Computed values

AlB₃N₄ [Imm2, orthorhombic], P = 3 GPa by GFN1-xTB (tight binding) (remark: doubtful) => harmonic mean of the directional hole effective masses 1.312 m0
TiO₂-B, uniaxial [001] strain of +3.6% by GFN1-xTB (tight binding) (remark: doubtful) => harmonic mean of the directional hole effective masses 3.446 m0 [expt.: unstrained TiO2 (anatase, I41/amd): hole mass 0.8 m_e (298 K)]
GeSi₂N₄ [P2₁/m, monoclinic] by GFN1-xTB (tight binding) => harmonic mean of the directional hole effective masses 2.068 m0
ordered W₀.₅Mo₀.₅Se₁.₇₅Te₀.₂₅ [P3m1, trigonal] by DFT-PBE => harmonic mean of the directional hole effective masses 1.472 m0
PbCdSn₂S₄ [C2/m, monoclinic], ε_biax = -0.75% in the (100) plane by DFT-PBEsol (remark: doubtful: the gap is so narrow that the bands may be inverted) => harmonic mean of the directional hole effective masses 0.231 m0
Mg2PCl [P-6m2] by DFT-r2SCAN (remark: doubtful) => harmonic mean of the directional hole effective masses 0.701 m0
SiO₂ [Fddd, orthorhombic], uniaxial ε_[100] = +1%, ε_⊥ = 0 by DFT-PBE => harmonic mean of the directional hole effective masses 2.323 m0, E(ε) − E(0) 0.723 meV per atom, stress along the uniaxial loading direction (positive for tension) 1.662 GPa
3C-SiC [F4̄3m, cubic], sheared by +3.6% between the [001] and [110] axes by PBE+D4 => harmonic mean of the directional hole effective masses 0.527 m0, E(ε) − E(0) 10.56 meV per atom, τ 9.142 GPa [expt.: unstrained SiC (3C, F-43m): hole mass 0.45 m_e]